DFT results

Compound & Case & Functional & Remark & Soft-mode frequency along the a axis [1/cm] & Soft phonon frequency for polarization along b [1/cm] & Soft-mode wavenumber along c [1/cm] & Soft-mode share of the a-axis lattice permittivity & Fraction of the b-axis ionic permittivity due to the soft mode & Soft-mode fraction of the ionic dielectric constant along c \\
\hline
perovskite CaTiO3 with 1 Pb for Ca in 8 formula units & stress-free, space group Pm, pseudocubic axes a ≤ b ≤ c & DFT (LDA) & the same calculation in r2SCAN+rVV10 missed its lab check; the perovskite cell's tilts and polarity may come from its cation order; the cell is polar, so this may be a frozen ferroelectric's response & 85 & 84 & 111 & 0.16 & 0.36 & 0.19 \\
perovskite LaLuO3 & (110) film at -2% biaxial strain, space group Pnma, pseudocubic axes a ≤ b & DFT-PBEsol & the same calculation in r2SCAN+rVV10 missed its lab check; r2SCAN+rVV10 missed a lab check of how strain shifts anatase's soft mode & 133 & 133 & 89 & 0.18 & 0.18 & 0.35 \\
Sn-substituted perovskite BaZrO3 (6 Sn on Zr sites per 8 formula units) & one quasi-random supercell, stress: none, space group: P4/mmm, pseudocubic axes: a ≤ b ≤ c & r²SCAN+rVV10 & this method missed its lab check & 131 & 131 & 130 & 0.35 & 0.35 & 0.30 \\
rock-salt MgO with 4 Sc for Mg and 2 Mg vacancies in 16 formula units & lowest arrangement found, stress-free, space group C2/m, pseudocubic axes a ≤ b ≤ c & r²SCAN+rVV10 & this method missed its lab check & 377 & 377 & 214 & 0.12 & 0.12 & 0.17 \\
rocksalt-structured MgO/ZnO superlattice with (110) interfaces & alternating 1 and 1 cation layers, zero stress, space group P4/mmm, pseudocubic axes with a ≤ b & DFT-PBEsol & the same calculation in r2SCAN+rVV10 missed its lab check & 183 & 183 & 247 & 0.21 & 0.21 & 0.55 \\